{"compound": "Y3In2Ga3O12 garnet", "method": "r2SCAN", "formation energy [eV/atom]": -2.7}
{"compound": "Sm5Nb2O12", "space_group": "C2/m", "method": "r2SCAN", "nearest neighbours (Nb–O) [Å]": 1.95, "nearest neighbours (Sm–O) [Å]": 2.34}
{"compound": "K3SrAm2O6", "space_group": "C2/m", "method": "r2SCAN", "electrons per atom (filled shells, K 3p)": 5.9, "band centre from the Fermi level (filled shells, K 3p) [eV]": -14.57, "electrons per atom (filled shells, Am 6d)": 1.3, "band centre from the Fermi level (filled shells, Am 6d) [eV]": -3.92, "electrons per atom (filled shells, Am 5f)": 6.1, "band centre from the Fermi level (filled shells, Am 5f) [eV]": -1.41}
{"compound": "Ti4Mo3Rh", "space_group": "Pmmm", "method": "r2SCAN", "shear modulus [GPa]": 40.1, "Young's modulus [GPa]": 112, "Poisson ratio": 0.40, "density [g/cm³]": 7.86, "hydrostatic bulk modulus [GPa]": 188, "universal anisotropy index": 0.94}
{"compound": "Cs3Cu2MnCl8", "space_group": "P21/m", "method": "r2SCAN+U+rVV10", "mean Bader basin volume (Cs) [Å³]": 36.9, "mean Bader basin volume (Cu) [Å³]": 14.2, "mean Bader basin volume (Mn) [Å³]": 11.1, "mean Bader basin volume (Cl) [Å³]": 30.9}
{"compound": "Rb2LaPrO4", "space_group": "P2/m", "method": "HSE06", "remark": "4f levels left out", "theoretical band gap [eV]": 4.7}
{"compound": "YCuZn6", "space_group": "R-3m", "method": "r2SCAN", "interband ε2 (0.5 eV)": 77, "interband ε2 (0.75 eV)": 72, "interband ε2 (1 eV)": 66, "interband ε2 (1.25 eV)": 37, "interband ε2 (1.5 eV)": 23, "interband ε2 (2 eV)": 12}
{"compound": "MgZrBi", "space_group": "P4/nmm", "method": "r2SCAN", "electrons per atom (filled shells, Zr 4d)": 3.4, "band centre from the Fermi level (filled shells, Zr 4d) [eV]": -1.32, "electrons per atom (filled shells, Bi 6s)": 1.8, "band centre from the Fermi level (filled shells, Bi 6s) [eV]": -11.12, "electrons per atom (filled shells, Bi 6p)": 4.2, "band centre from the Fermi level (filled shells, Bi 6p) [eV]": -2.76}